r²SCAN ΔSCF on r²SCAN+rVV10 geometries gives a surface Ta atom (bonded to 5 N, and to F of the adsorbate; 0.7 Å below the adsorbate-free surface's top heavy atom; one of 4 alike) beside reacted octafluorocyclobutane (split into C4F6 (on Ta) and 2 × F (on Ta)) on adsorbate-free cubic-phase TaN(100) with structural distortion (at a coverage of 0.65/nm²) (remark: its lab check passed, but had no case like this; the thin slab distorts; the surface is metastable, as it has a lower form; the slab is probably too thin, so it may be 0.4 eV off; other products may be lower) a core-level Ta 4f7/2 binding-energy shift (relative to the substrate's own line) of 0.07 eV, an initial-state part of the Ta 4f7/2 shift (relative to the substrate's own line) of -0.05 eV and a final-state (screening) part of the Ta 4f7/2 shift (relative to the substrate's own line) of 0.12 eV.